Calculated properties

With HSE06, we obtain for a vacancy–gallium defect pair (V_O–Ga_Al) in alpha-Al2O3 (q = +1, S = 1/2, approximately C1 symmetry) (remark: this charge is never the stable one) a net unpaired spin on all aluminum atoms combined of 0.31 electrons, a net unpaired spin on all gallium atoms combined of 0.32 electrons and a net unpaired spin on all oxygen atoms combined of 0.36 electrons.
With HSE06, we obtain for S on N's site next to a vacancy of Al in wurtzite AlN (P63mc) (charge -1, spin 1/2, about C1 symmetry) a net unpaired spin on all aluminum atoms combined of 0.02 electrons, a net unpaired spin on all nitrogen atoms combined of 0.94 electrons and a net unpaired spin on all sulfur atoms combined of 0.04 electrons.